According to r2SCAN+rVV10, a surface Hf atom (bonded to 5 O and F, and to Cl of the adsorbate; 3.3 Å below the adsorbate-free surface's top heavy atom) beside intact adsorbed BCl3 on amorphous HfO₂ surface at a coverage of 6.7 F atoms per nm² (surface concentration Γ = 0.84 nm⁻²) (remark: one small patch, and a learned potential made the glass; the surface is metastable, as it has a lower form) has a shortest Hf–O bond length of 1.98 Å, a longest Hf-O bond distance of 2.53 Å, a length of the Hf–F bond of 2.10 Å and a r(Hf_surf–Cl_ads) of 2.62 Å.